formula  space group  theory  mean Fermi velocity ⟨vF⟩ [10⁵ m/s]
Cu2Ni  I4/mmm  PBE  4.402